Formula  Functional  Lattice constant a [Å]  Lattice constant c [Å]  observed
chalcopyrite CuAlSe2  HSE06  5.637  11.043  a = 5.617, c = 10.92 Å (chalcopyrite, 298 K)